VFe<sub>2</sub>Co (space group P4/mmm), uniaxial [100] strain of +1.5%
functional: rev-vdW-DF2
remark: doubtful
N(E) within ~0.2 eV of E<sub>F</sub>: 1.044 states/eV per atom
Fermi velocity averaged over the Fermi surface: 2.148 10⁵ m/s
degree of spin polarisation around E<sub>F</sub>: -68.53 %
max. atomic spin moment m<sub>s</sub>: 1.735 μ_B

ZrTiBr<sub>3</sub>Cl<sub>3</sub> (space group P31m), (0001) plane strained biaxially by +0.5%
functional: PBE+D3(BJ)
N(E) within ~0.2 eV of E<sub>F</sub>: 0.538 states/eV per atom
degree of spin polarisation around E<sub>F</sub>: 80.27 %
max. atomic spin moment m<sub>s</sub>: 0.323 μ_B
E<sub>strain</sub>: 0.013 meV/atom
average of the two in-plane principal stresses (tension taken as positive): 0.110 GPa

Ta<sub>3</sub>Sn (space group P6<sub>3</sub>/mmc)
functional: DFT-PBE
N(E) within ~0.2 eV of E<sub>F</sub>: 1.049 states/eV per atom

SrRuSe<sub>3</sub> (space group Imma)
functional: DFT-PBEsol
N(E) within ~0.2 eV of E<sub>F</sub>: 0.872 states/eV per atom

MgCd2ZnTe4 (space group Pmmm), at 3 GPa
functional: DFT-PBE
N(E) within ~0.2 eV of E<sub>F</sub>: 0.359 states/eV per atom

NiMo (space group P4/mmm)
functional: SCAN
N(E) within ~0.2 eV of E<sub>F</sub>: 0.964 states/eV per atom
Fermi velocity averaged over the Fermi surface: 4.059 10⁵ m/s

Se (space group Pm-3m), (001) plane strained biaxially by +2.4%
functional: r2SCAN+D3(BJ)
N(E) within ~0.2 eV of E<sub>F</sub>: 0.491 states/eV per atom
average of the two in-plane principal stresses (tension taken as positive): 3.486 GPa

SnGe9 (space group Imm2)
functional: GFN1-xTB (tight binding)
N(E) within ~0.2 eV of E<sub>F</sub>: 0.033 states/eV per atom

Ag<sub>2</sub>Ni<sub>3</sub>P (space group R-3m), in the Mg<sub>2</sub>Ni<sub>3</sub>P lattice
functional: DFT-PBE
N(E) within ~0.2 eV of E<sub>F</sub>: 0.691 states/eV per atom

WNbS<sub>2</sub>Se<sub>2</sub> (space group P3m1)
functional: PBE+D3(BJ)
N(E) within ~0.2 eV of E<sub>F</sub>: 0.465 states/eV per atom
modulus of rigidity (Hill average): 33.28 GPa
isotropic Young's modulus in the Voigt–Reuss–Hill (VRH) scheme: 83.79 GPa
C<sub>11</sub>: 190.5 GPa
C<sub>12</sub>: 49.33 GPa
C<sub>13</sub>: 11.54 GPa

NbP (space group F-43m)
functional: revPBE
N(E) within ~0.2 eV of E<sub>F</sub>: 1.082 states/eV per atom

La2Ir2Ga3Sb3 (space group Cm), +2% biaxial strain in the (001) plane
functional: vdW-DF-cx
N(E) within ~0.2 eV of E<sub>F</sub>: 0.354 states/eV per atom

Co<sub>4</sub>HfZrSi<sub>4</sub> (space group Cmmm), (001) plane strained biaxially by +3%
functional: DFT-PBEsol
N(E) within ~0.2 eV of E<sub>F</sub>: 0.549 states/eV per atom
E<sub>strain</sub>: 29.24 meV/atom
average of the two in-plane principal stresses (tension taken as positive): 11.51 GPa

TaNbCN (space group P3m1), uniaxial [0001] strain of +1.2%
functional: PW91
N(E) within ~0.2 eV of E<sub>F</sub>: 0.525 states/eV per atom
Fermi velocity averaged over the Fermi surface: 3.698 10⁵ m/s

CdNiS2 (space group R3m)
functional: PW91
N(E) within ~0.2 eV of E<sub>F</sub>: 0.712 states/eV per atom
Fermi velocity averaged over the Fermi surface: 3.085 10⁵ m/s
degree of spin polarisation around E<sub>F</sub>: -32.69 %
max. atomic spin moment m<sub>s</sub>: 0.784 μ_B

Hf<sub>4</sub>PtSi<sub>3</sub> (space group Pm), (001) plane strained biaxially by +4.5%
functional: DFT-PBEsol
N(E) within ~0.2 eV of E<sub>F</sub>: 0.622 states/eV per atom